DFT results

compound	system	method	remark	result
gaseous TiCl3(NHtBu)⁺	doublet, cation of: (tert-butylamido)trichlorotitanium	ωB97X-D3(BJ)	the ion is at best metastable	zero-point energy 3.876 eV
gaseous Zn(OSiH3)⁺	singlet, cation of: (siloxo)zinc	ωB97X-D3(BJ)	the ion is at best metastable	zero-point energy 0.797 eV; lowest harmonic wavenumber 74 cm-1; highest harmonic wavenumber 2314 cm-1